At the detailed balance with unit sticking on optB88-vdW//rev-vdW-DF2 level, AlH(CH₃)₂/Al₃Sc(111) with mixed Al/Sc termination (remark: the same calculation in rev-vdW-DF2 missed its lab check on binding energies; some starts fell apart, so it may be short-lived) shows a log10 k_des (s⁻¹) at 200 °C of 1.1, a log10 k_des (s⁻¹) at 300 °C of 3.9 and a log10 k_des (s⁻¹) at 400 °C of 5.8.
According to one-shot HSE06 on r2SCAN+rVV10 orbitals and geometries, a Pbcn HfO₂ (111) slab in vacuum (5 cation layers) (reference cell for hkl: 4.9 × 5.7 × 5.2 Å, adsorbate loading per face: 1 HF per 48 Å²) (remark: not checked against measurements; sensitive to the arrangement of H) has a Δ(E_vac − E_VBM) relative to the bare film (bulk VBM, mean of the two faces) of 0.18 eV.
At the PBEsol ΔSCF on r2SCAN+rVV10 geometries level, an F atom (in a molecule with no bond to the surface; bonded to C; one of 3 alike) of intact adsorbed CF3COOH on α-cristobalite SiO₂ (101) with silanol number αOH = 4.9 nm⁻² (single silanols) (0.61 nm⁻² coverage) (remark: its lab check passed, but had no case like this) shows an EB(F 1s) (adsorbate-free surface E_vac = 0, calibrated to one experimental line) of 694.09 eV.
According to r2SCAN, a Ga atom (bonded to 4 O; 3.13 Å from the defect) at an O vacancy (charge 0; the missing O was bonded to 2 In and 1 Ga; nearest metals In at 2.4 Å, In at 2.5 Å, Ga at 3.1 Å, Ga at 3.4 Å and In at 3.5 Å) in low-density amorphous structure of InGaZnO₄ at 5.24 grams per cubic centimetre (remark: such values missed their lab check; a learned potential made the glass; the sign means little, as η is near 1) has a NQCC C_Q for Ga-71 of -14.8 MHz and an EFG tensor asymmetry of 0.99.
At the ωB97M-V//ωB97X-D3(BJ) level, the gas-phase dissociation Rh(acac)(C2H4)2⁻ → Rh(C2H4)2 + acac⁻ (acac: acetylacetonato) (remark: not checked against measurements) shows a dissociation energy at 0 K of 1.26 eV.
According to ωB97X-D3(BJ), the product complex of the gas-phase reaction SiCl3(CH2CH2CH3) + Si(NH2)3 → SiCl2(CH2CH2CH3) + SiCl(NH2)3 (doublet; second reactant: a molecular model of a K centre, which is a threefold Si with an unpaired electron; surface modeled: silicon nitride) has an entropy change from the isolated reactants at 298 K and 1 bar of -175.9 J/(mol K), a Si–N bond length (additional bond between the reactants) of 2.81 Å, a Mayer bond order for the additional inter-reactant Si-N bond of 0.13, a net charge of the first reactant fragment from Hirshfeld population analysis of -0.23 e and a summed atomic spin populations Σρ_spin of the reactant 1 fragment of 0.91.
According to B3LYP-D4/C-PCM with no outer waters, [NiBr(H₂O)₅]⁺ dissolved in water (S = 1 state in an octahedral environment) has a distance from the most positive H to its bonded O atom of 0.972 Å, an E_ZPE of 326.0 kJ mol⁻¹ and a number of atoms coordinated to Ni of 6.
At the r2SCAN+rVV10 level, SiF₄/Si(100)-(2×1)-Cl (one Cl bonded to each dimer atom) (non-dissociative adsorption, θ = 0.85 nm⁻²) (remark: not checked against measurements) shows an adsorption energy (negative if bound) of -0.18 eV.
According to ωB97M-V//ωB97X-D3(BJ), the gas-phase dissociative ionization e⁻ + YMe3 → YMe2⁺ + CH3 + 2 e⁻ (remark: not checked against measurements) has a thermodynamic threshold energy at 0 K of 8.56 eV.
According to optB88-vdW//rev-vdW-DF2, the reaction Ru(C2H5)Cp(CO)2* + O* → Ru(C2H5)Cp(CO)* + CO2* on Ru(10-15) (remark: this method puts whole depositions too far uphill) has a ΔE of reaction with adsorbates at infinite separation of -0.64 eV.
According to LC-ωPBE-D3(BJ)/SMD//B3LYP-D4, aqueous Si-Ge scission with H₃PO₄ as the etching species (Si(GeH₃)(OH)₂-GeH₃ cluster for SiGe) (associative attack at 1 molar etchant, with 3 more water molecules included explicitly) (remark: this method missed its lab check; the change with temperature is unreliable; ωB97M-V's barriers for Ge and SiGe are far above those from measured etch rates) has a log10 of the Eyring rate constant per bond (s⁻¹) at 80 °C and 1 M etchant of -3.0 and a log10 of the Eyring rate constant per bond (s⁻¹) at 160 °C and 1 M etchant of -2.2.
According to PBEsol, t-phase ZrO₂ (P42/nmc) with 3.12% Sr (cation-site basis) and 1.56% compensating O vacancies (O-site basis) (coherent with the (111) plane of the polar phase at -1% biaxial strain, in its own most stable orientation, one SQS supercell (Zr₃₁SrO₆₃)) (remark: not checked against measurements) has a tr(ε∞)/3 of 5.51.
At the RPBE//r2SCAN+rVV10 level, the reaction Zr(PMe3)2* + 4 F* → ZrF4(PMe3)2(g) at the added Zr atom (originally bonded to 6 F) on β-ZrF₄(100) carrying one extra ZrF₄ formula unit (periodic surface cell, 1.54 nm² in area) (remark: not checked against measurements; a state may be metastable) shows a desorption energy (E_des) of the etch product of 0.14 eV.
At the PBEsol + Landauer transport level, interstitial oxygen impurity in an asymmetric Σ75 coincidence boundary of fcc copper, (3 4̄ 0)/(2 1̄1 10), 52.2° (96 sites prescreened with a machine-learned potential, this one at rank 50 from the most stable, 1.04 solute atoms per square nanometre) (remark: the same calculation in r2SCAN missed its lab check on pure metals' clean boundaries) shows a ΔγGB (specific resistance change from the clean GB) of 0.12 fΩ m², a resistance–area product (RA) of 0.315 fΩ m², a mean electron reflectivity of 26.9 % and a G/A (Landauer) of 0.8542 ×10¹⁵ S/m².
At the ωB97X-D3(BJ) level, the gas-phase reaction SiCl(CH3)3 + Si(NH2)4 → Si(CH3)3(NH2) + SiCl(NH2)3 (second reactant: a molecular model of an amino group; surface modeled: silicon nitride) shows a d(Si–N) of the new bond in the first product of 1.73 Å, a Mayer bond order (MBO) of the newly formed Si–N bond in the first product of 1.15, a Hirshfeld atomic charge of silicon in product 1 of 0.41 e, a new Si–Cl bond length in the second product of 2.07 Å, a Si–Cl Mayer bond order in the second product (new bond) of 1.10 and a partial atomic charge of silicon in the second product (Hirshfeld method) of 0.44 e.
At the transition-state theory with Eckart tunneling on PW6B95-D3(BJ)//ωB97X-D3(BJ) level, the gas-phase silylation Co(tmeda)Cl2 + Si2H6 → Co(tmeda)(SiH3)Cl + SiH3Cl (tmeda: tetramethylethylenediamine) (remark: not checked against measurements) shows a log₁₀ of the rate coefficient in cm³ molecule⁻¹ s⁻¹ at 100 °C in the high-pressure limit of -31.5, a log₁₀ of the rate coefficient in cm³ molecule⁻¹ s⁻¹ at 200 °C in the high-pressure limit of -28.1, a log₁₀ of the rate coefficient in cm³ molecule⁻¹ s⁻¹ at 300 °C in the high-pressure limit of -25.9 and a log₁₀ of the rate coefficient in cm³ molecule⁻¹ s⁻¹ at 400 °C in the high-pressure limit of -24.3.
At the CCSD(T)//ωB97X-D3(BJ) level, the gas-phase dissociative electron attachment e⁻ + ZnEt(SMe) → Zn(SMe) + C2H5⁻ (remark: not checked against measurements) shows a thermodynamic threshold energy at 0 K of 3.20 eV.
According to ωB97M-V//ωB97X-D3(BJ), the gas-phase dissociation B(OH)3 → B(OH)2 + OH (remark: not checked against measurements) has a bond dissociation energy at 0 K of 6.32 eV.
At the HSE06 + Boltzmann transport with a constant relaxation time level, NbRhP [Pnma, orthorhombic] (DFT-r2SCAN optimised structure, b0 < a0 < c0) (remark: the same calculation in r2SCAN missed its lab check on Hall coefficients for a constant mean free path; a component's sign depends on the scattering that is assumed) shows a normal Hall coefficient at 295 K (low field along a, negative for n-type conduction) of 0.343 ×10⁻¹⁰ m³/C, a normal Hall coefficient at 295 K (low field along b, negative for n-type conduction) of -3.12 ×10⁻¹⁰ m³/C, an ordinary weak-field Hall coefficient at 295 K with the field along the c axis (negative for electron-like carriers) of 0.225 ×10⁻¹⁰ m³/C and a directionally averaged low-field Hall coefficient R0 at T = 295 K of -0.849 ×10⁻¹⁰ m³/C.
At the r2SCAN+rVV10 level, the reaction [C11H19O2]* + Ru(tmm)(CO)3 → [C11H19O2]Ru(tmm)(CO)2* + CO (Ru(tmm)(CO)3 = tricarbonyl(trimethylenemethane)ruthenium) at a full inhibitor layer of 2,2,6,6-tetramethyl-3,5-heptanedione (enol) (bound by Hthd + NH2* → C11H19O2* + NH3; 1.7 per nm²) on amorphous Si₃N₄ with 4.3×10¹⁴ cm⁻² NH₂ and 4.3×10¹⁴ cm⁻² NH (1.16 nm² of surface per supercell) (remark: an unconfirmed saddle; one patch of a glass that a learned potential made; the slab has a lower form) shows a r‡(Ru–O) for the reacting atoms of 2.73 Å and a r‡(Ru–C) for the reacting atoms of 2.79 Å.
According to rev-vdW-DF2, SiPh(OMe)3 adsorbed on TiN(111), with a full layer of O in the places of the next N (coverage 0.68 per nm², intact) (remark: not checked against measurements; an idealized termination; a bond of the surface opens) has an adsorption energy (negative if bound) of -1.40 eV.
At the transition-state theory on r2SCAN+rVV10 level, the reaction MoCl5 → MoCl4* + Cl* at a full inhibitor layer of hexanethiol (bound by HexSH → C6H13S* + ½ H2; 6.1 per nm²) on bare W(110) surface (A = 1.48 nm², P = 10 Pa) (remark: not checked against measurements; each molecule is taken to wait as the bound ion; from a constrained structure, not a true saddle; the adsorbed precursor is ionized, so this holds only at about one per cell; the inhibitors move aside, over an unknown barrier; the top may be a constrained point on the way into the layer; with estimated vibrations) shows an Arrhenius activation energy of the reaction from the adsorbed state at 400 °C of 3.54 eV, a log10 of the frequency factor for reaction of the adsorbed molecule in s⁻¹ at 400 °C of 12.2 and a log10 of the rate constant from the adsorbed state in s⁻¹ at 400 °C of -14.4.
At the ωB97M-V/SMD//B3LYP-D4 with no outer waters level, aqueous-phase [NbOF₃(H₂O)₂] (dist. oct., spin mult. 1) shows a lowest Nb–F bond order (Wiberg) of 0.67, a Nb–F Wiberg bond index (highest value) of 0.71, a Wiberg bond order between Nb and the oxo ligand of 1.86, a lowest Nb–H2O bond order (Wiberg) of 0.18 and a max Wiberg BO for Nb–aqua bonds of 0.30.
At the scalar-relativistic LDA level, the Mg–Nb pair (neutral atoms, isolated) (lowest state found, referenced to the free atoms) (remark: not checked against measurements) shows an interaction potential at an internuclear distance of 1.8 Å of 3.926 eV, an interaction potential at an internuclear distance of 2 Å of 1.308 eV, an interaction potential at an internuclear distance of 2.2 Å of -0.028 eV, an interaction potential at an internuclear distance of 2.4 Å of -0.650 eV and an interaction potential at an internuclear distance of 2.6 Å of -0.888 eV.